Simulation summary

Ga3InP3As (#38), +1% uniaxial strain along [001], other dimensions held / GFN1-xTB (tight binding) (remark: without LO-TO splitting) / highest phonon wavenumber at q = 0 (without LO–TO splitting) 332 cm-1
NbTaSnO6 (#8), +0.5% biaxial strain in the (001) plane / HSE / mean atomic volume 15.1 Å³ per atom
TlMgLiF4 (#107) / GGA-PBEsol / lowest q = 0 optical phonon frequency ν_opt (minus sign if imaginary) 47.67 cm-1 / ε∞ (isotropic average) 2.612 / directionally averaged long-wavelength refractive index 1.616 / birefringence Δn (ne − no) -0.058
Sc7ZrSb4 (#121) / PET-OMat-S (machine-learned potential) / formation energy per atom -0.76 eV atom⁻¹
3R-NbSe2 (R3m) / HSE06+D3(BJ) (remark: without LO-TO splitting) / highest phonon wavenumber at q = 0 (without LO–TO splitting) 305 cm-1
Pb2BaF6 (#71), at 5 GPa / GGA-PBEsol / static k value 16.2
Pd2BaP4 (#139) / r2SCAN-L / density of states within about 0.2 eV of the Fermi energy 0.268 states/eV per atom
Na2Al2Po3Te (Fmm2) / r²SCAN / mean atomic volume 31.3 Å³ per atom
ZnCuIr2 (#99) / LDA / density of states within about 0.4 eV of the Fermi energy 0.735 states/eV per atom
Ga2Al2N3P (Pmm2) / MN12-SX / theoretical smallest direct gap 0.863 eV
NiCo4 (#71), +2.4% biaxial strain in the (100) plane / PET-OMat-S (machine-learned potential) / total energy per atom referenced to zero strain 14.64 meV per atom / half-trace of the in-plane stress tensor (compression negative) 8.776 GPa
GaBNP (P3m1), -1.2% biaxial strain in the (0001) plane / LAK / hole effective mass mh* harmonically averaged over directions 0.391 m₀ / total energy per atom referenced to zero strain 5.031 meV per atom / half-trace of the in-plane stress tensor (compression negative) -5.073 GPa
Ru3TiO8 (#71) / HSE / density of states within about 0.4 eV of the Fermi energy 0.397 states/eV per atom
Zn2Mg6N (#123) / SevenNet-0 (machine-learned potential) / Hill-averaged shear modulus GH 14.80 GPa / isotropic Young's modulus in the Voigt–Reuss–Hill (VRH) scheme 40.27 GPa / C11 73.47 GPa / C12 38.81 GPa / C13 39.51 GPa / C33 54.80 GPa
SnScSbTe4 (#160), -2% uniaxial strain along [0001] / rVV10 (remark: without LO-TO splitting) / highest phonon wavenumber at q = 0 (without LO–TO splitting) 209 cm-1
Co2Nb5Ta (#139) / HSE / lowest q = 0 optical phonon frequency ν_opt (minus sign if imaginary) -44.46 cm-1
ZnHgCd4S6 (#156) / r2SCAN+SOC / hole effective mass mh* harmonically averaged over directions 0.736 m₀
PrNaSe2 (#166) / PET-OMat-S (machine-learned potential) / mean atomic volume 28.3 Å³ per atom
GaAl3PBi3 (#8) / rMS-RPBEl / mean atomic volume 29.3 Å³ per atom
Ta5Ti (#12) / MACE-MPA-0 (machine-learned potential) (remark: without LO-TO splitting) / highest phonon wavenumber at q = 0 (without LO–TO splitting) 171 cm-1
ZnCs2F5 (#123), +2% biaxial strain in the (001) plane / r²SCAN (remark: doubtful: the average over energy may be far from the value at the Fermi level itself, and can even change the other way) / density of states within about 0.2 eV of the Fermi energy 0.876 states/eV per atom
Sb3AlN3P (#156), on the lattice of In3AlN3P / r²SCAN / density of states within about 0.2 eV of the Fermi energy 0.322 states/eV per atom
AlIrHfMg (#216) / r²SCAN / lowest q = 0 optical phonon frequency ν_opt (minus sign if imaginary) 116.2 cm-1
MgAg4P2 (P42/mnm) / PET-OMAD-S (machine-learned potential) / mean atomic volume 17.8 Å³ per atom